Computed values

When KAuH (C2/m) is calculated with r²SCAN+SOC, the r²SCAN bandgap including SOC is 1.06 eV.

When barium copper fluoride (BaCu2F8) (#5) is calculated with r²SCAN+SOC, the r²SCAN bandgap including SOC is 1.25 eV.

We ran r²SCAN+SOC on Na7Y2(P3O10)(P2O7)2 (#13) and found that its r²SCAN bandgap including SOC is 5.66 eV.

When C6H4ClN3O4 (#4) is calculated with r²SCAN+SOC, the r²SCAN bandgap including SOC is 2.21 eV.

We ran r²SCAN+SOC on C4H8N2O5 (#62) and found that its r²SCAN bandgap including SOC is 4.30 eV.

We ran r²SCAN+SOC on Mg2InSbO6 (R3) and found that its r²SCAN bandgap including SOC is 3.08 eV.

We ran r²SCAN+SOC on Sn4O(PO4)2 (P21/c) and found that its r²SCAN bandgap including SOC is 3.53 eV.

We ran r²SCAN+SOC on rubidium lead yttrium chloride (RbPb2YCl8) (#10) and found that its r²SCAN bandgap including SOC is 3.26 eV.

When C5H7BrO2 (P212121) is calculated with r²SCAN+SOC, the r²SCAN bandgap including SOC is 4.00 eV.

We ran r²SCAN+SOC on barium calcium indium chloride (BaCaIn2Cl6) (#146) and found that its r²SCAN bandgap including SOC is 3.52 eV.

When Na6ZnO4 (P63mc) is calculated with r²SCAN+SOC, the r²SCAN bandgap including SOC is 2.21 eV.

When calcium tin sulfide (CaSnS2) (#14) is calculated with r²SCAN+SOC, the r²SCAN bandgap including SOC is 1.07 eV.

We ran r²SCAN+SOC on (NH3OH)2TiF6·2H2O (#14) and found that its r²SCAN bandgap including SOC is 4.29 eV.

When Tl2CdBr3F (#71) is calculated with r²SCAN+SOC, the r²SCAN bandgap including SOC is 2.61 eV.

When barium magnesium sulfide (Ba2MgS3) (#62) is calculated with r²SCAN+SOC, the r²SCAN bandgap including SOC is 2.60 eV.

We ran r²SCAN+SOC on CdAtBr (#11) and found that its r²SCAN bandgap including SOC is 1.40 eV.

Measurements on SnWO4 (β, P213) find a band gap of 2.7 eV (approximate). When SnWO4 (P2/c) is calculated with r²SCAN+SOC, the r²SCAN bandgap including SOC is 2.31 eV.

We ran r²SCAN+SOC on yttrium copper selenide (YCuSe2) (#14) and found that its r²SCAN bandgap including SOC is 1.16 eV.

We ran r²SCAN+SOC on BaPb2BrF5 (#129) and found that its r²SCAN bandgap including SOC is 3.46 eV.

We ran r²SCAN+SOC on Tl3IBr2 (#71) and found that its r²SCAN bandgap including SOC is 1.96 eV.

We ran r²SCAN+SOC on lithium strontium aluminum antimonide (LiSrAlSb2) (#156) and found that its r²SCAN bandgap including SOC is 0.09 eV.

We ran r²SCAN+SOC on SrAl2Sb2O7 (#155) and found that its r²SCAN bandgap including SOC is 3.72 eV.

When C14H18N4O2 (P-1) is calculated with r²SCAN+SOC, the r²SCAN bandgap including SOC is 1.74 eV.

When C7H7N3OS (#2) is calculated with r²SCAN+SOC, the r²SCAN bandgap including SOC is 2.96 eV.